DFT results

Crystal & Symmetry & Functional & Remark & Result \\
\hline
Cl2 Cu1 F2 In1 & P4mm, No. 99 & PBE+D3(BJ) & - & a 3.626 Å; c-axis length 7.711 Å; ρ 4.704 g/cm^3; average nearest-neighbor distance 2.277 Å \\
B1 Cu2 Ga1 Se4 & I$\bar{4}$, No. 82 & DFT (r2SCAN) & - & calculated VBM–CBM gap 1.37 eV \\
Ca1 O6 Pb1 Ti2 & Pmm2, No. 25 & AM05+U & doubtful: it relaxed to a cell whose proportions differ from the given one's by over 8% & m$_e$* 0.78 m_e \\
ordered Cd$_{0.5}$Zn$_{0.5}$O & R3m, No. 160 & MACE-MPA-0 (machine-learned potential) & - & lowest zone-centre optic mode frequency (negative when imaginary) 62.94 cm^-1 \\